First-principles data

## Cu3NbS2Te2 [Cmm2], substitutional bismuth on the tellurium site, on 1 of 8 sublattice sites
SG4 results
substitutional energy: 1.70 eV

## BiSeI [Pnma], substitutional bromine on the iodine site, on 1 of 8 sublattice sites
DFT-PBEsol results
substitutional energy: -0.26 eV